| compound | symmetry | system | theory | result |
|---|---|---|---|---|
| CsAgF₅ | Immm, No. 71 | - | DFT (r2SCAN) | electron band mass 0.15 m0 |
| Rb2AgSnBr5 | Cmc21 | - | r²SCAN+rVV10 | average net Bader charge per Rb atom 0.84 e; average net Bader charge per Ag atom 0.46 e; average net Bader charge per Sn atom 1.19 e; average net Bader charge per Br atom -0.67 e |
| ZnHfTeO₆ | P-31c, No. 163 | - | hybrid DFT (HSE06) | calculated bandgap energy 4.12 eV |
| CaAgP₃O₉ | P-1, No. 2 | - | DFT (r2SCAN) | calculated lowest direct bandgap 3.78 eV |
| ScTiN₂ | P4/mmm, No. 123 | - | DFT (r2SCAN) | bulk modulus 251 GPa |
| Ca₂NiPd₂ | Immm, No. 71 | - | DFT (r2SCAN) | calcium electric field gradient (V_zz) -2.34 ×10²¹ V/m²; (V_xx − V_yy)/V_zz at the Ca site 0.55; magnitude of C_Q(Ca) 2.31 MHz; highest ν_NQR(Ca) 0.478 MHz; nickel electric field gradient (V_zz) -0.89 ×10²¹ V/m²; (V_xx − V_yy)/V_zz at the Ni site 0.43 |
| NaUNpS₄ | Imma, No. 74 | 237Np Mössbauer spectroscopy | r²SCAN+rVV10 | neptunium isomer shift referenced to NpAl₂ 20 mm/s |
| LiCa₃RuO₆ | R-3c, No. 167 | - | DFT (r2SCAN) | average net Bader charge per Li atom 0.90 e; average net Bader charge per Ca atom 1.58 e; average net Bader charge per Ru atom 2.04 e; average net Bader charge per O atom -1.28 e |